Calculated properties

Q: What does r2SCAN+rVV10 give for the (11-20) surface of wurtzite (P63mc) AlN (with water at a chemical potential of -1.0 eV from a free molecule's energy at 0 K, lowest termination found) (remark: not checked against measurements)?
A: The water coverage is 11.2 H2O per nm².

Q: What does harmonic transition-state theory on RPBE//rev-vdW-DF2 give for the reaction Rh(chd)* → Rh* + chd* on Rh(111) (chd: 1,3-cyclohexadiene) (remark: DFT didn't follow the whole path)?
A: The log10 of the forward rate constant in s⁻¹ at 200 °C is 2.4, the log10 of the forward rate constant in s⁻¹ at 300 °C is 4.2, the log10 of the forward rate constant in s⁻¹ at 400 °C is 5.4 and the 300 °C reverse rate constant per site at unit coverages, log10(k/s⁻¹) is 12.3.

Task: estimate the HSE06 (partly with r2SCAN force constants) + T-matrix and Boltzmann transport result for Pt on the Ga site in ZB GaAs (charge -1, no free-carrier scattering, 1e20 defects/cm³) (remark: the same calculation in r2SCAN missed its lab check on dopants that give free carriers; the defect's scattering is probably a little low; rough, as its electronic state depends on the k-points; the force constants are rough).
Answer: kL (T = 200 K) 25.8 W/(m K), kL (T = 400 K) 15.9 W/(m K) and kL (T = 600 K) 11.7 W/(m K)

Task: estimate the r2SCAN-D4/SMD//B3LYP-D4 with no outer waters and a literature proton hydration energy result for the aqueous half-reaction [Co(NH3)3(H2O)3]³⁺ + e⁻ ⇌ [Co(NH3)3(H2O)3]²⁺ (remark: the same calculation in ωB97M-V/SMD missed its lab check; the method's mean absolute error on like measurements is 0.26 V; a species may have a lower form).
Answer: standard-state reduction potential referenced to SHE 0.74 V

Task: estimate the DD-r2SCAN result for O on the N site in cubic BN (net spin 1 μB at charge 0 and 0 μB at charge -1) (remark: one charge is never the lowest (negative U); such values missed their lab check).
Answer: structural relaxation energy of the q = 0 state from the atomic positions of the q = -1 state 2.12 eV, Huang–Rhys S of the final charge state 0 after a vertical transition at the geometry of charge state -1 22, effective phonon frequency ħΩ for charge state 0 in the 0/-1 configuration coordinate diagram 96 meV, structural relaxation energy of the q = -1 state from the atomic positions of the q = 0 state 1.19 eV, Huang–Rhys S of the final charge state -1 after a vertical transition at the geometry of charge state 0 11 and effective phonon frequency ħΩ for charge state -1 in the 0/-1 configuration coordinate diagram 103 meV

Q: What does optB88-vdW//rev-vdW-DF2 give for Br atom transfer from adsorbed NbBr4 to the Si-terminated NbSi2(10-12) surface, leaving NbBr3* (remark: the same calculation in rev-vdW-DF2 missed its lab check)?
A: The forward activation barrier from the adsorbed reactant is 0.14 eV.

Q: What does ωB97M(2) with measured sublimation enthalpies and rev-vdW-DF2's formation energy of the solid give for the reaction Mo((CH3)3CN)2(N(CH3)2)2(g) + 2 SiH3N(CH3)2(g) → MoSi2(s) + 2 CH3C(CH2)CH3(g) + 4 CH3NCH2(g) + 6 H2(g) + N2(g) (remark: the same calculation in ωB97M-V missed its lab check)?
A: The reaction enthalpy ΔH at T = 298 K is 3.64 eV.

Experiment gives Pd2Si (P-62m) a work function of 5.1 eV (approximate mid-value of reported values).
Q: What does RPBE//rev-vdW-DF2 give for the (10-11) surface plane of palladium silicide (Pd2Si) (P-62m) (outer planes as cut: Si/PdSi/Si/Pd at depths of 0.0/0.5/1.0/1.2 Å) (remark: not checked against measurements)?
A: The work function is 4.62 eV.

Task: estimate the PBEsol result for the band of the antisymmetric N-H stretch of NH2 bonded to Si (4 modes per cell) on Si(100)-(2×1) with coadsorbed NH2 and H (one pair per dimer, all NH2 along one edge of the dimer row) (1.2 nm² cell) (remark: not checked against measurements).
Answer: infrared intensity I⊥ (per cell, field perpendicular to the surface plane) 3.9 km/mol

Q: What does ωB97M-V/C-PCM//B3LYP-D4 give for the aqueous etch step in which acetic acid breaks the Si-O bond of the SiO2 model cluster Si(OH)3-OSi(OH)3 (3 further explicit waters, etchant at 1 mol/L, associative path) (remark: this method missed its lab check)?
A: The Gibbs energy change ΔG for forming the prereaction complex from the separated reactants at 25 °C is 3.7 kJ/mol, the G(TS1) − G(separated reactants) for Si–O formation at 25 °C is 69.4 kJ/mol, the relative Gibbs energy of intermediate 1 (adduct, 25 °C, separated reactants = 0) is 66.9 kJ/mol, the TS2 free energy referenced to the free reactants (H-transfer step, T = 25 °C) is 71.6 kJ/mol, the Gibbs free energy change from the separated reactants to the second intermediate, an adduct, at 25 °C is 64.3 kJ/mol and the TS3 free energy vs. free reactants (Si-O bond rupture, 25 °C) is 69.9 kJ/mol.

Q: What does optB88-vdW//rev-vdW-DF2 give for CH3CH* → CH3C* + H* on Ru(0001) (remark: not checked against measurements)?
A: The reaction energy relative to isolated adsorbed species, without coadsorbate interactions is -0.72 eV.

Q: What does r2SCAN+rVV10 give for the RP-type layered perovskite Sr3Ti2O7 ((001) film at +3% biaxial strain, space group Cmc21, the ideal Ruddlesden-Popper cell's axes a ≤ b) (remark: not checked against measurements)?
A: The a is 4.007 angstrom, the length of lattice vector b is 4.007 angstrom, the c is 19.887 angstrom, the V_cell/Z is 159.68 Å3 and the mean interoctahedral B–X–B bond angle is 173.1 deg.

Task: estimate the unimolecular rate theory on r2SCAN-D4//PBE0-D3(BJ) result for gaseous CHCCHCCCHCHO (10 Pa in 100 Pa of N2) (remark: the same calculation in ωB97M-V missed its lab check on main-group rates; faster routes may be missing).
Answer: log10(k_max / s⁻¹) for total one-step unimolecular decomposition at 100 °C, with k_max an upper bound -23.9, log10(k_max / s⁻¹) for total one-step unimolecular decomposition at 200 °C, with k_max an upper bound -15.1, log10(k_max / s⁻¹) for total one-step unimolecular decomposition at 300 °C, with k_max an upper bound -9.2, log10(k_max / s⁻¹) for total one-step unimolecular decomposition at 400 °C, with k_max an upper bound -4.9 and temperature for an upper-limit total one-step unimolecular decomposition rate of 0.01 s⁻¹ 495 °C

Task: estimate the ωB97M(2)//PBE0-D3(BJ) result for the gas-phase reaction [La(NCO)3]2 → 2 La(NCO)3 (remark: not checked against measurements; the dimer is a loose pair).
Answer: dissociation enthalpy (T = 298 K) 301.2 kJ/mol

Task: estimate the HSE06 on r2SCAN geometries result for an O atom (neighbours Ga at 1.81 Å (which has 3 O), Zn at 2.01 Å (4 O), In at 2.11 Å (5 O); 4.11 Å from the defect) at an O vacancy holding one H (charge 0; as H on metal; the missing O was bonded to 1 Ga and 2 Zn; nearest metals Zn at 1.9 Å, Ga at 1.9 Å, Zn at 2.2 Å, Ga at 2.8 Å and Zn at 2.9 Å) in amorphous InGaZnO4 (remark: a learned potential made the glass; the structure isn't a minimum in HSE06; this form is never the stable one in HSE06).
Answer: s-channel spin population in the atom's projector augmented-wave sphere 0.005 electrons and p-orbital spin population in the atom's PAW sphere 0.067 electrons

Q: What does rev-vdW-DF2 give for 3R-stacked bilayer MoS2 (AbA BcB) (sites lettered from the bottom, anions in capitals, in an applied vertical field D/ε0, positive upward, atoms held fixed, steps are vacuum above minus below, without the applied field's own drop) (remark: not checked against measurements)?
A: The ΔV at D/ε0 = 2 V/nm is 2023.0 mV.

Q: What does rev-vdW-DF2 give for Ti(N(CH3)2)Cp adsorbed on Al-terminated Al3Ti(110)?
A: The shortest adsorbate-surface Ti-Ti bond length is 2.82 angstrom, the shortest interfacial Ti–Al bond, adsorbate Ti to surface Al is 2.84 angstrom, the shortest interfacial N–Al bond, adsorbate N to surface Al is 1.98 angstrom, the r(Ti–N) within the adsorbate is 2.16 angstrom, the r(C–N) within the adsorbate is 1.47 angstrom and the longest intra-adsorbate Ti-C bond length is 2.44 angstrom.

Q: What does ωB97M-V/C-PCM//B3LYP-D4 give for the cleavage of the Ge–O bond in Ge(OH)3-OH by aqueous H3PO4 (3 further explicit waters, etchant at 1 mol/L, associative path) (remark: this method missed its lab check)?
A: The Gibbs energy of activation at 25 °C taken as the largest increase from the reactants or any preceding minimum is 25.3 kJ/mol and the log10(k_Eyring/s⁻¹) per bond at 25 °C with 1 mol/L etchant is 8.4.

Q: What does ωB97X-D3(BJ) give for gaseous Ru(C2H4)⁻ (doublet, anion of: (ethylene)ruthenium)?
A: The distance from central Ru to ligand C is 2.045 angstrom.

Task: estimate the r2SCAN+rVV10 result for Pt(MeCp)Me3 adsorbed on fluorinated wurtzite ZnO(10-10), with 11.9 F per nm² (coverage 0.75 per nm², intact) (remark: the surface is metastable, as it has a lower form; a bond of the surface opens).
Answer: deformation energy of the substrate 0.93 eV, adsorbate deformation energy 0.24 eV, adsorbate-slab interaction energy, excluding deformation energies -2.20 eV and change in nonlocal dispersion energy on adsorption -0.47 eV

Task: estimate the HSE06 (partly with r2SCAN force constants) + T-matrix and Boltzmann transport result for Ba on Mg's site in MgO (Fm-3m) (neutral) (remark: the same calculation in r2SCAN missed its lab check).
Answer: lattice thermal conductivity (LTC) with 1 × 10^17 defects/cm^3 at T = 300 K 54.8 W/(m K), phononic thermal conductivity at 300 K with 1 × 10¹⁸ defects per cubic centimeter 54.2 W/(m K), 300 K lattice thermal conductivity at a defect density of 1E19 cm-3 50.3 W/(m K), phononic thermal conductivity at 300 K with 1 × 10²⁰ defects per cubic centimeter 34.2 W/(m K) and lattice thermal conductivity at 300 K for a defect concentration of 1 × 10²¹ cm⁻³ 12.9 W/(m K)

Task: estimate the r2SCAN result for polar o-Hf0.5Zr0.5O2 co-doped on the cation sublattice with Sc (12.5%) and Ta (12.5%) (stress-free, one quasi-random Hf12Zr12Sc4Ta4O64 cell) (remark: not checked against measurements).
Answer: mean high-frequency relative permittivity 4.95

Q: What does r2SCAN give for O-site vacancy in 1:1 In:Ga amorphous oxide (cation atomic ratio) (180-atom sample no. 6, Fermi level at the conduction band minimum, against ½O2) (remark: a learned potential made the glass; not checked against measurements)?
A: The E_f + Em (lowest formation energy, long-range migration barrier), q = +2 is 3.25 eV.

Task: estimate the r2SCAN result for an O atom (bonded to 3 Ga; 2.62 Å from the defect) at interstitial H (charge +1; as a hydroxyl; nearest metals Ga at 2.5 Å, Ga at 2.6 Å, Ga at 2.9 Å, Ga at 3.0 Å and Ga at 3.3 Å) in amorphous Ga2O3 (remark: not checked against measurements; a learned potential made the glass; without the cell's charged background, about 0.2 eV higher per unit of positive charge; with the core hole its sign may differ).
Answer: initial-state O 1s core-level binding energy shift relative to the O average in the defect-free film 0.04 eV and initial-state ΔBE(O 1s) vs. the same atom without the defect 0.25 eV